DFT results

Crystal	Case	Theory	Remark	Activation barrier (from the adsorbed state) [eV]	Transition-state energy (relative to the separated reactants) [eV]	Reverse barrier (from the adsorbed products) [eV]
Si(100)-2×1 surface with one OH and one H per dimer and all OH groups aligned on one side of the row	reaction O-H* + AlCl3 → O-AlCl2* + HCl (first ligand exchange), 1.18 nm² cell	rev-vdW-DF2//r2SCAN+rVV10	r2SCAN+rVV10 missed its lab check on barriers	0.91	-1.00	0.54